CuGaSe$_{2}$–40% CuGaS$_{2}$ solid solution with 10^17.5 cm⁻³ Be doping, grown at 950 °C (Cu share 1, anion share 1) by VASP (PBEsol) → log₁₀ of the free-hole density n$_{h}$ in cm⁻³ 21.01, log10 of the solid solubility limit in atoms/cm³ 20.84, dopant supersaturation -0.817 eV
CuI:Se (N_Se = 10^18.5 cm⁻³, T$_{growth}$ = 350 °C, anion share = 0.6) by VASP (PBEsol with hybrid band edges) → log₁₀ of the free-hole density n$_{h}$ in cm⁻³ 18.89, log10 of the solid solubility limit in atoms/cm³ 16.79, dopant supersaturation 0.107 eV
GaSe:Cd (N_Cd = 10^18.05 cm⁻³, T$_{growth}$ = 900 °C, anion share = 1) by VASP (PBEsol with hybrid band edges) → log₁₀ of the free-hole density n$_{h}$ in cm⁻³ 16.61, base-10 logarithm of the compensating charge per cubic centimeter 17.47, dopant supersaturation 0.0438 eV
BP:Be (N_Be = 10^18.3 cm⁻³, T$_{growth}$ = 1100 °C, anion share = 0.6) by VASP (PBEsol with hybrid band edges) → log₁₀ of the free-hole density n$_{h}$ in cm⁻³ 18.05, acceptor level above the valence band maximum 0.0792 eV, log10 of the solid solubility limit in atoms/cm³ 18.78, dopant supersaturation -0.251 eV